DFT results

Experiment gives Nb1 Sn2 (Fddd) a density of 8.08 g/cm³. DFT (r2SCAN) predicts that Nb1 Sn2 in Fddd has a density of 8.12 g/cm³, an energy above competing phases of -2 meV/atom, a cohesive energy of 4.43 eV/atom and a states at Fermi level of 0.54 per eV per atom.
DFT (r2SCAN) gives B1 Fe4 Pt4 Rh1 in P1 a density of 13.89 g/cm³, a cohesive energy of 5.44 eV/atom and a states at Fermi level of 0.581 per eV per atom.
DFT (LDA) gives Be3 Rh4 in I4/mmm a density of 9.80 g/cm³ and a states at Fermi level of 0.71 per eV per atom.
DFT (r2SCAN) predicts that Na7EuBe8SiO4(AsO4)7 in P1 has a density of 3.53 g/cm³, an energy above competing phases of 19 meV/atom and a cohesive energy of 4.99 eV/atom.
r²SCAN+rVV10 gives Ag2 Ge1 Mg7 Te10 in P2 a density of 4.40 g/cm³ and a cohesive energy of 3.09 eV/atom.
DFT (r2SCAN) gives Cu1 Ir4 O18 Sr5 in P1 a density of 6.48 g/cm³, an energy above competing phases of 42 meV/atom and a cohesive energy of 4.97 eV/atom.
r²SCAN+rVV10 predicts that RbZr4N5 in R-3m has a density of 6.36 g/cm³, a cohesive energy of 6.62 eV/atom and a states at Fermi level of 0.171 per eV per atom.
r²SCAN+rVV10 predicts that Sn3 Te6 Y2 in C2/m has a density of 5.78 g/cm³, an energy above competing phases of 46 meV/atom and a cohesive energy of 3.95 eV/atom.
r²SCAN+rVV10 predicts that Al3 Sc1 Te6 in P-31c has a density of 3.83 g/cm³, an energy above competing phases of 21 meV/atom and a cohesive energy of 3.78 eV/atom.
Experiment gives Nb2O5 (phase not stated) a density of 4.47 g/cm³ (given as specific gravity) and a cohesive energy of 6.79 eV per atom. DFT (r2SCAN) predicts that diniobium pentoxide in P4_12_12 has a density of 4.51 g/cm³, an energy above competing phases of 6 meV/atom and a cohesive energy of 6.73 eV/atom.
DFT (r2SCAN) gives Ba1 Ge3 Ir1 in Cmmm a density of 7.96 g/cm³, an energy above competing phases of 152 meV/atom, a cohesive energy of 4.57 eV/atom and a states at Fermi level of 0.42 per eV per atom.
r²SCAN+D4 predicts that Hf2 Te13 in C2/m has a density of 6.60 g/cm³, an energy above competing phases of 42 meV/atom and a states at Fermi level of 0.36 per eV per atom.
In the lab, K2 P2 Pd1 (Cmcm) shows a density of 3.142 g/cm³ (K2PdAs2 type, X-ray). r²SCAN+rVV10 predicts that K2 P2 Pd1 in Cmcm has a density of 3.19 g/cm³, an energy above competing phases of -64 meV/atom and a cohesive energy of 3.31 eV/atom.
r²SCAN+U predicts that Ba2 Bi2 O5 in Pbam has a density of 7.86 g/cm³.
DFT (r2SCAN) predicts that HfNiAl in Imma has a density of 9.71 g/cm³, an energy above competing phases of 95 meV/atom, a cohesive energy of 5.45 eV/atom and a states at Fermi level of 0.69 per eV per atom.
r²SCAN+U+rVV10 gives Cu1 Mg2 O3 in P4/nmm a density of 4.76 g/cm³ and an energy above competing phases of 63 meV/atom.
DFT (r2SCAN) predicts that Ca8 Fe1 O39 Ta10 Ti1 Tl4 in P1 has a density of 6.86 g/cm³, an energy above competing phases of 42 meV/atom and a cohesive energy of 6.52 eV/atom.
r²SCAN+rVV10 gives silicon monoselenide in P2_1/c a density of 3.63 g/cm³, an energy above competing phases of 47 meV/atom and a cohesive energy of 4.09 eV/atom.
DFT (r2SCAN) gives Sb1 Te1 Zn1 in Pnma a density of 5.73 g/cm³, an energy above competing phases of 232 meV/atom, a cohesive energy of 2.24 eV/atom and a states at Fermi level of 0.70 per eV per atom.
r²SCAN+U gives La5 Na5 O26 V6 in Pm a density of 4.09 g/cm³ and an energy above competing phases of 86 meV/atom.
r²SCAN+rVV10 predicts that Fe1 Hf1 Te1 in F-43m has a density of 11.14 g/cm³, an energy above competing phases of 249 meV/atom and a cohesive energy of 5.08 eV/atom.
r²SCAN+rVV10 gives Ge1 N4 Sn1 Zn2 in Pc a density of 6.39 g/cm³ and a cohesive energy of 4.03 eV/atom.
DFT (r2SCAN) predicts that Ca3 Mg1 Sn1 Te5 in P3m1 has a density of 4.77 g/cm³, an energy above competing phases of 36 meV/atom and a cohesive energy of 3.64 eV/atom.
r²SCAN+rVV10 predicts that B6 C1 P6 Si1 in R3m has a density of 3.01 g/cm³, an energy above competing phases of 49 meV/atom and a cohesive energy of 5.54 eV/atom.
r²SCAN+rVV10 gives CrNb4V2SiO20 in P2 a density of 4.14 g/cm³, an energy above competing phases of 12 meV/atom and a cohesive energy of 6.32 eV/atom.
r²SCAN+D4 predicts that (As4S6)(S8)3 in P1 has a density of 2.18 g/cm³ and an energy above competing phases of 37 meV/atom.
DFT (r2SCAN) predicts that In2 N3 Sc4 in P-3m1 has a density of 5.46 g/cm³, an energy above competing phases of 61 meV/atom, a cohesive energy of 5.47 eV/atom and a states at Fermi level of 0.39 per eV per atom.
r²SCANh predicts that Ba1 S16 Zn15 in P6_3mc has a density of 4.11 g/cm³ and an energy above competing phases of 48 meV/atom.
DFT (r2SCAN) gives scandium digermanate in P4_12_12 a density of 4.54 g/cm³, an energy above competing phases of 26 meV/atom and a cohesive energy of 5.99 eV/atom.
In experiments on Mn3Si (cubic, Fm-3m), the density is 6.6 g/cm³. DFT (r2SCAN) gives trimanganese silicide in P4_2/n a density of 5.79 g/cm³, a cohesive energy of 3.79 eV/atom and a states at Fermi level of 0.513 per eV per atom.
DFT (r2SCAN) predicts that B2 Be8 Cl5 F17 in Pm has a density of 1.79 g/cm³ and a cohesive energy of 4.97 eV/atom.
DFT (r2SCAN) gives In2 Ni2 O7 in Imma a density of 6.90 g/cm³, an energy above competing phases of 68 meV/atom and a cohesive energy of 4.38 eV/atom.